Computed values

formula; symmetry; case; theory; remark; result
monoclinic HfO2; P21/c; tungsten-for-hafnium substitution neighboring a silicon-for-hafnium substitution, N↑ − N↓ equivalent to 1 μB at q = +1 and 2 μB at q = 0, higher-lying local minimum at q = 0; HISS + one-dimensional multiphonon theory with HSE06 coupling; "from an extrapolated curve; other routes probably dominate; such values missed their lab check badly, and real capture can be far faster"; direct multiphonon capture cross-section at 300 K (electron capture at charge +1) 4.3e-16 cm²
NaCl-type CaO with 4 Be substituted for Ca per 16 formula units; -; single SQS, zero stress, space group P1, pseudocubic axes with a ≤ b ≤ c; DFT-LDA; "not checked against measurements; includes local shifts around the defects"; "mean polar displacement of Ca along a 0.014 Å; mean polar displacement of Ca along b 0.056 Å; mean polar displacement of Ca along c 0.037 Å; ionic polarization from formal charges 15.6 μC/cm²"
Ru(10-10) + 1.1 H/nm² (adsorbed on the bare surface); -; reaction 1/2 H2(g) → H(surface), A = 0.92 nm² per surface cell; rev-vdW-DF2//r²SCAN+rVV10; "r2SCAN+rVV10 missed its lab check; r2SCAN+rVV10's magnetism here may be an artefact"; mean reaction energy (from zero up to this coverage) -0.55 eV
(100) LiF surface; -; ligand transfer F* + SiI4 → I* + SiFI3, which hands I to a top Li atom (originally bonded to 5 F), A = 1.18 nm² per surface cell; RPBE//r²SCAN+rVV10; "r2SCAN+rVV10 missed its lab check on barriers; the product has a lower form"; overall barrier (largest rise from any state to a later one, desorption included) 1.37 eV
elementary step SiH3OC(CH3)(CHC(CH3)(O))(ads) → acac(ads) + SiH3(ads) on the Ir(100) surface; -; acac: acetylacetonate; rev-vdW-DF2; "this method missed its lab check; the path may rise further; it probably has a faster way to split; only an estimate, as no saddle converged; a reactant or product has no intact minimum; further bonds break past the saddle"; energy of the transition state relative to the gas-phase reactant -1.99 eV
one Zn adatom at the triangular-microfaceted B step of the Pd(111) surface; -; -; transition-state theory on r²SCAN+rVV10 with PBEsol's prefactor; "this method missed its lab check on barriers; the slab's magnetism may be an artefact; the prefactor is assumed, and may be tenfold off"; "rate per path of descending the step by exchange (25 °C) 7.3e+07 s⁻¹; rate per path of descending the step by exchange (100 °C) 5.8e+08 s⁻¹; rate per path of descending the step by exchange (250 °C) 6.2e+09 s⁻¹; rate per path of descending the step by exchange (400 °C) 2.3e+10 s⁻¹"
Si(100)-(2×1), with one H on each dimer atom; -; reaction Si-H* + Al2Me6 → Si-Al2Me5* + CH4 (ligand exchange on a hydrogen-ended surface), 1.18 nm² cell; RPBE//r²SCAN+rVV10; not checked against measurements; "adsorption energy before reaction (negative if bound) 0.39 eV; reaction energy (from the separated reactants to the separated products) -0.14 eV; reaction energy (from the separated reactants to the adsorbed products, before desorption) 0.04 eV; desorption energy of the gaseous product -0.17 eV"
C on N's site near the interface of Al2O3 on GaN(0001); -; 1.5 Å into the GaN from interface 1, the Ga face, (0001), of GaN against Al2O3; TASK; "one site in one model; includes a wider rearrangement of the stack; its depth differs with its charge; the same calculation in HSE06 missed its lab check"; transition level above valence band of GaN (+3/-1) 0.06 eV
clean GaAs(110); -; "surface Ga atom (bonded to 3 As, and to N of the adsorbate; 0.2 Å below the adsorbate-free surface's top heavy atom) beside the adsorbed product of the step N2H4 → NHNH2* + H* (N2H4 dissociates at a bond to H), adsorbate coverage of 0.74 per nm²"; HSE06 ΔSCF on r²SCAN+rVV10 geometries; "its lab check passed, but had no case like this; the product may have lower forms"; core-level Ga 2p3/2 binding-energy shift (relative to the substrate's own line) -0.05 eV
Al3Hf; I4/mmm; added Cl atom, having taken the site of one Al, which it pushed off, D022 structure; r2SCAN meta-GGA; "not checked against measurements; may not be converged with the cell's size"; "formation energy relative to that of Cl's most stable site (extreme Al-rich limit, where a native defect costs no energy) 0.91 eV; formation energy relative to that of Cl's most stable site (extreme Hf-rich limit, where a native defect costs no energy) 1.25 eV; formation energy relative to that of Cl's most stable site (chemical potentials midway between their two extremes) 0.84 eV"
low-density amorphous InGaZnO4 (5.24 g/cm³); -; "In atom (with a share of the trapped electrons; neighbours O at 2.10, 2.17, 2.20, 2.24 and 2.32 Å; nearest metal In at 2.86 Å; 1.98 Å from the defect) at an O vacancy with one H 2.6 Å away (charge -1; as H on metal; the missing O was bonded to 2 In and 2 Zn; the metals nearest to the vacant site are In at 1.6 Å, In at 2.0 Å, Zn at 2.2 Å, Zn at 2.3 Å and Ga at 3.4 Å)"; HSE06 on r²SCAN geometries; "such values missed their lab check, which had only other elements; a learned potential made the glass; metals trap two of the electrons, and in HSE06 such forms are almost never as stable as charge +1"; "quadrupole coupling C_Q of ¹¹⁵In 191 MHz; field-gradient asymmetry η 0.70"
Ta2O5 (amorphous, 4.7 surface OH per nm²); -; "Cl atom (in Cl3Ti; bonded to Ti; accepting an H bond from O; one of 3 alike) of the adsorbed product of the step O-H* + TiCl4 → O-TiCl3* + HCl, adsorbate coverage of 0.79 per nm²"; PBEsol ΔSCF on r²SCAN+rVV10 geometries; "not checked against measurements; one small patch, and a learned potential made the glass; the surface is metastable, as it has a lower form; the product may have lower forms"; core-level Cl 2p3/2 binding-energy shift (relative to Cl bonded to Ti in gaseous TiCl4) -2.86 eV